Simulation summary

ferberite (iron tungstate) in P2/c, spins ferromagnetic by GGA-PBEsol → net spin moment 0.67 μ_B/atom
Al3 In1 P4 in P$\bar{4}$3m by GGA-PBEsol → volume per atom 21.6 Å³ per atom
Ba3 O9 Ti2 Zr1 in Amm2, -2% uniaxial strain along [100] by GGA-PBE → E$_{strained}$ − E$_{unstrained}$ 3.248 meV per atom, applied uniaxial stress (σ > 0 for tension) -3.617 GPa
hexagonal close-packed osmium by GGA-PBEsol → a-axis lattice constant 2.730 Å, cell parameter along the c axis 4.311 Å, ρ$_{calc}$ 22.71 g/cm3, average nearest-neighbor distance 2.670 Å, shortest center-to-vertex distance in the Os coordination polyhedron 2.670 Å, longest center-to-vertex distance in the Os coordination polyhedron 2.730 Å [expt.: a = 2.74, c = 4.32 Å (hcp, 298 K), density 22.6 g/cm³ (hexagonal)]